First-principles data

When SrBiSe$_2$F [P4/nmm] is calculated with HSE06 hybrid DFT, the computed bandgap is 1.00 eV. We ran r²SCAN+U on CsKVF$_7$ [Cmme] and found that its total magnetic moment per atom is 0.00 μB/atom. When zirconium trichloride (ZrCl$_3$) [P$\bar{6}$2m] is calculated with r²SCAN+rVV10, the computed minimum direct energy gap is 0.60 eV. When SrGe3Br6 [Cc] is calculated with r²SCAN+rVV10, the D$_{calc}$ is 4.04 g/cm3, the energy above the convex hull of competing phases is 57 meV atom⁻¹ and the crystal binding energy relative to isolated atoms is 3.31 eV atom⁻¹. When Cs$_3$SbS$_2$F$_4$ [C2] is calculated with r2SCAN meta-GGA, the computed bandgap is 2.49 eV. When Na$_2$CrCl$_4$ [Pbam] is calculated with DFT (PBE), the formation energy is -1.45 eV atom⁻¹. When SnNbS$_2$ [P6$_3$/mmc] is calculated with r2SCAN meta-GGA, the D$_{calc}$ is 5.41 g/cm3, the energy above the convex hull of competing phases is 0 meV atom⁻¹, the crystal binding energy relative to isolated atoms is 4.89 eV atom⁻¹ and the DOS(E$_F$) is 0.28 per eV per atom. When SnNbS2 (P63/mmc) is measured, the density is 5.51 g/cm³ (X-ray density, X-ray powder diffraction). When AuSbTe [P$\bar{3}$m1] is calculated with r²SCAN+rVV10, the cell volume per atom is 25.2 A^3/atom. We ran r²SCAN+U on KAgNi$_2$F$_6$ [Pmc2$_1$] and found that its formation energy is -2.26 eV atom⁻¹. We ran DFT (PBE) on RbAgTe [P63/mmc] and found that its total magnetic moment per atom is 0.00 μB/atom. We ran HSEsol on CaMgPoTe [I2$_1$2$_1$2$_1$] and found that its computed bandgap is 2.87 eV. When Sr$_2$CdTeO$_6$ [P2$_1$/c] is calculated with r2SCAN meta-GGA, the ε$_{elec}$ from r2SCAN is 3.85. When ReP [P2$_1$3] is calculated with r2SCAN meta-GGA, the D$_{calc}$ is 12.71 g/cm3 and the crystal binding energy relative to isolated atoms is 5.78 eV atom⁻¹. Measurements on ReP (phase not stated) find a density of 12 g/cm³. When MgBeO$_2$ [Pna2$_1$] is calculated with r2SCAN meta-GGA, the formation energy is -2.87 eV atom⁻¹. We ran r2SCAN meta-GGA on pyrochroite manganous hydroxide and found that its D$_{calc}$ is 3.33 g/cm3, its energy above the convex hull of competing phases is 2 meV atom⁻¹ and its crystal binding energy relative to isolated atoms is 4.10 eV atom⁻¹. Measurements on it find a density of 3.26 g/cm³. When B1 magnesia is calculated with r²SCAN+rVV10, the D$_{calc}$ is 3.63 g/cm3 and the crystal binding energy relative to isolated atoms is 5.36 eV atom⁻¹. In experiments on it, the density is 3.581 g/cm³ (halite structure, calculated from X-ray cell) and the cohesive energy is 5.2 eV per atom (from formation heats).